DFT results

GaInO4Zn (R3m, rhombohedral), lanthanum-for-zinc substitution (La_Zn), ordered cell, defect charge +1
functional: hybrid DFT (HSE06)
remark: its small supercell probably lowers the symmetry
5th shortest La–O interatomic distance: 2.55 angstrom
La–O stretching force constant for the 5th nearest O atom: 1.9 eV/Å²